First-principles data

Task: estimate the HSE06 (partly with r²SCAN force constants) + T-matrix and Boltzmann transport result for substitutional carbon on the nitrogen site in β-silicon nitride (P6$_{3}$/m) (neutral defect with 1 unpaired electron, 2c nitrogen position on the 3-fold axis, direction-averaged) (remark: the same calculation in r2SCAN missed its lab check; leaves out scattering by the defect's spin or reorientation; this method makes the pure crystal's conductivity far too high; a defect's relative effect may be much too large).
Answer: defect concentration for a 10% reduction in lattice thermal conductivity at 300 K 7.2e+19 cm⁻³

Task: estimate the rev-vdW-DF2 result for the reaction star-C4* → CCC* + C* on Si-terminated IrSi(011) (axes b < a < c) (star-C4: three bare carbon atoms around a fourth) (remark: not checked against measurements).
Answer: ΔE$_{r}$ (each adsorbed species calculated separately) 0.44 eV

Q: What does GGA-PBEsol give for Zr_Si–V_Si defect complex in zirconium monosilicide (ZrSi) (Cmcm) (remark: the same calculation in r2SCAN missed its lab check on diffusion in compounds)?
A: The E$_{m}$ (∥ a) is 4.08 eV, the Q$_{a}$ (E$_{f}$ + E$_{m}$), stoichiometric crystal at 300 °C is 9.91 eV, the activation energy for migration along [001] is 2.55 eV, the Q∥c (formation plus migration), stoichiometric crystal at 300 °C is 8.38 eV and the migration barrier along the c axis relative to the lowest metastable state on the path is 0.96 eV.

Task: estimate the ωB97M(2)//PBE0-D3(BJ) result for the gas-phase reaction Ge(SiMe3)4 → Ge(SiMe3)3 + SiMe3.
Answer: bond strength as the dissociation enthalpy at T = 298 K 317.8 kJ mol⁻¹

Task: estimate the r²SCAN result for Al$_{3}$Sc (L12, Cu3Au structure type), Σ5 (310)[001] symmetric tilt GB, Mo on Sc site (X_Sc substitutional at the GB, distance to GB plane 1.9 Å, one X atom per 1.06 nm²) (remark: not checked against measurements).
Answer: impurity segregation energy with respect to a substitutional lattice site in bulk Al$_{3}$Sc (negative if bound) -0.55 eV

Q: What does GGA-PBEsol give for Si randomly substituted for Ni in dinickel silicide (Ni$_{2}$Si) (Pnma) (6.2 defects per 100 lattice sites, i.e. 9% of the Ni sublattice)?
A: The RMS atomic displacement from lattice sites is 0.22 Å and the largest principal strain against the perfect crystal at equal volume (in any cell, uncertain by up to 2 points) is 2.9 %.

Q: What does HSE06 on r²SCAN+rVV10 geometries give for Li and Nb co-doped wurtzite GaN (8.33% and 8.33% of cation sites, respectively) (fully relaxed, one Ga$_{40}$Li$_{4}$Nb$_{4}$N$_{48}$ SQS, uniform switching through the layered hexagonal (P6_3/mmc) structure)?
A: The calculated band gap (at the transition state) is 1.71 eV.

Task: estimate the r²SCAN+rVV10 result for one CO2 molecule in Si$_{36}$O$_{75}$H$_{6}$ model of amorphous SiO$_{2}$ with a 1:6 OH-to-Si ratio (at rest in the lowest-energy site of one cell, centered 3.02 Å from the nearest atom of the pristine glass, shortest O–O contact 2.99 Å) (remark: the glass is a bond-switching model).
Answer: highest harmonic frequency of the guest (host atoms fixed) 2410 cm⁻¹, harmonic vibrational frequency of the guest's 2nd highest mode with the glass atoms frozen 1350 cm⁻¹, 3rd highest guest harmonic frequency in the frozen-host approximation 640 cm⁻¹, rigid-host harmonic frequency ω of guest mode 4 (in descending order of frequency) 630 cm⁻¹, rigid-host harmonic frequency ω of guest mode 5 (in descending order of frequency) 110 cm⁻¹ and rigid-host harmonic frequency ω of guest mode 6 (in descending order of frequency) 100 cm⁻¹

Q: What does r²SCAN give for an O atom (bonded to 1 In and 2 Ga; 3.21 Å from the defect) at an O vacancy holding one H (charge -1; as H on metal; the missing O was bonded to 1 In and 2 Ga; nearest metals Ga at 1.9 Å, In at 2.0 Å, Ga at 2.4 Å, Ga at 3.4 Å and Ga at 3.6 Å) in amorphous In-Ga mixed oxide with a molar In-to-Ga ratio of 1:5 (remark: such values missed their lab check; a learned potential made the glass; metals trap two of the electrons, and in HSE06 such forms are almost never as stable as charge +1)?
A: The ¹⁷O quadrupolar coupling constant C_Q is 5.61 MHz and the EFG asymmetry parameter η is 0.14.

Q: What does DFT-LDA give for wurtzite Al$_{0.75}$Sc$_{0.25}$N doped with Mg on 6.25% of cation sites and charge-compensated by vacancies on 2.08% of the N sites (no applied stress, one SQS realization with cell contents Al$_{33}$Sc$_{12}$Mg$_{3}$N$_{47}$) (remark: the same calculation in r2SCAN+rVV10 missed its lab check)?
A: The high-frequency dielectric constant perpendicular to the c axis is 5.26 and the ε$_{∞}$,∥ is 5.61.

Task: estimate the transition-state theory on rev-vdW-DF2//r²SCAN+rVV10 result for the reaction H* + H* → H2(g) (recombinative desorption) at two bonded surface atoms (Al-H and N-H) on otherwise clean AlN(10-10) surface (1.23 nm² slab cell) (remark: r2SCAN+rVV10 missed its lab check on barriers).
Answer: decadic logarithm of the kinetic constant for passing over the barrier, k in s⁻¹, at 1100 °C 7.0, decadic logarithm of the kinetic constant for passing over the barrier, k in s⁻¹, at 1350 °C 8.0 and decadic logarithm of the kinetic constant for passing over the barrier, k in s⁻¹, at 1600 °C 8.7

Q: What does r²SCAN + Boltzmann transport with a constant mean free path give for cesium graphite (CsC$_{8}$) (P6/mmm) (r2SCAN-relaxed structure) (remark: this method missed its lab check; so anisotropic that a polycrystal's value can lie far from the mean)?
A: The weak-field ordinary Hall coefficient at 295 K with the magnetic field along the a axis is -8.21 ×10⁻¹⁰ m³/C, the normal Hall coefficient at 295 K in a weak magnetic field parallel to c (negative for n-type conduction) is 1.12 ×10⁻¹⁰ m³/C and the orientationally averaged weak-field ordinary Hall coefficient at 295 K is -5.10 ×10⁻¹⁰ m³/C.

Task: estimate the rev-vdW-DF2 result for the band of the Ge-H stretch of GeH bonded to Ge and two Si (one mode per cell) at the reacting site after the step SiH4(g) → SiH3* + H* (at the two atoms of one dimer (bare Ge and bare Ge)) on otherwise H-terminated Si(001)-2×1 (lateral cell size 2.4 nm²) (remark: the product may have lower forms).
Answer: ν̃_harm 1974 cm⁻¹

Task: estimate the ωB97M-V//ωB97X-D3(BJ) result for the gas-phase dissociative electron attachment e⁻ + WF5(NCO) → WF4(NCO) + F⁻ (remark: not checked against measurements).
Answer: thermodynamic energy threshold E$_{thr}$ at 0 K 1.35 eV

Task: estimate the r²SCAN result for a Ga atom (bonded to 5 O; to 4 O without the defect; 2.85 Å from the defect) at an O vacancy holding one H (charge +1; as H on metal; the missing O was bonded to 1 In and 2 Ga; nearest metals Ga at 1.9 Å, In at 2.0 Å, Ga at 2.9 Å, In at 3.1 Å and Zn at 3.3 Å) in a-InGaZnO (In:Ga:Zn = 1:2:1) (remark: such values missed their lab check; a learned potential made the glass; includes a lasting rearrangement of the glass).
Answer: quadrupole interaction constant C_Q of the ⁷¹Ga nucleus 19.6 MHz and EFG asymmetry parameter η 0.66

Q: What does HSE06 ΔSCF give for a Si atom (bonded to 4 C at 1.70 to 1.90 Å; bonded to the added C; 4.0 Å into the 4H-SiC from the interface at the C face (000-1) of 4H-SiC) at interstitial C (charge -2; 5.9 Å into the 4H-SiC from the interface at the C face (000-1) of 4H-SiC) in a stack of SiO2 on the polar faces of 4H-SiC (remark: atoms' shifts narrowly missed their lab check; one small model of the interface; includes a wider rearrangement of the stack; atoms move off their sites; the frozen core made Si's shifts 12% too large in test molecules)?
A: The ΔBE (Si 2p, same atom, with defect minus without) is -2.01 eV.

Q: What does HSE06 on r²SCAN+rVV10 geometries give for a 3-layer WSe$_{2}$ slab with the stacking sequence AbA BcB CaC (anions in capital letters, lowest plane first, electric field D/ε0 applied along the stacking axis, positive bottom to top, atoms not allowed to move) (remark: not checked against measurements)?
A: The α$_{zz}$/ε_0 (out-of-plane electronic polarizability per area, from the slope of potential step vs. field) is 16.50 Å.

Q: What does rev-vdW-DF2 give for the elementary step (CH$_{3}$)$_{3}$CNH$_{2}$* → (CH$_{3}$)$_{3}$CNH* + H* on the N-terminated (10-11) surface of ε-phase TaN?
A: The stretched N-H bond length in the TS geometry (bond breaking) is 1.35 Å, the ν‡ (magnitude of the imaginary frequency, fixed slab) is 1357 cm⁻¹, the Bader charge on the adsorbate in the transition state (net) is -0.33 e and the ZPE difference between transition state and initial state is -0.19 eV.

Q: What does r²SCAN+rVV10 give for the band of the antisymmetric N-H stretch of hydrogen-bonded NH2 bonded to Si (one mode per cell) at the reacting site after the step N-H* + Hf(NEtMe)4 → N-Hf(NEtMe)3* + HNEtMe on (101) facet of SiO$_{2}$ (α-cristobalite) terminated by NH$_{2}$ at an areal density of 4.9 nm⁻² (lateral cell size 1.6 nm²) (remark: not checked against measurements; one of several forms of this termination; the product may have lower forms)?
A: The IR intensity per cell from the dynamic dipole normal to the surface is 33 km/mol.

Task: estimate the rev-vdW-DF2//r²SCAN+rVV10 result for the reaction Ru(C6H6)(chd) → Ru(C6H6)* + chd (Ru(C6H6)(chd) = (benzene)(1,3-cyclohexadiene)ruthenium) on Cu$_{2}$O(100) with 5.6 bridging OH per 100 Å² (model for the native oxide on copper) (lateral cell area: 1.43 nm²) (remark: r2SCAN+rVV10 missed its lab check on barriers; a lower path may exist; from a constrained structure, not a true saddle).
Answer: activation barrier relative to the adsorbed state 2.76 eV and apparent barrier (transition state vs. separated reactants) 2.01 eV

Task: estimate the PBE0-D3(BJ) result for the gas-phase reaction BMe(OH)2 → BMe(OH) + OH (remark: not checked against measurements).
Answer: bond strength as the dissociation enthalpy at T = 298 K 598.5 kJ mol⁻¹ and ΔS of reaction at T = 298 K and p = 1 bar 162 J/(mol K)

Task: estimate the scalar-relativistic CCSD(T) result for a two-atom system of uncharged C and F in free space (for the lowest-energy unrestricted determinant found) (remark: unlike r2SCAN's).
Answer: difference between the numbers of majority- and minority-spin electrons at 0.05 Å 1 and difference between the numbers of majority- and minority-spin electrons at 0.15 Å 1

Q: What does rev-vdW-DF2 give for the reaction CH$_{3}$NC(CH)O* + O* → CH$_{3}$NC(C)O* + OH* on the Ru(10-11) surface (remark: this method missed its lab check)?
A: The ΔE‡ from the separately adsorbed reactants is 1.26 eV.

Task: estimate the DFT-LDA result for ZnO:Se (wurtzite, 2.08% of anion sites substituted) (relaxed lattice, Zn$_{48}$O$_{47}$Se simulation cell) (remark: not checked against measurements).
Answer: c-axis longitudinal speed of sound under open-circuit conditions 6.50 km/s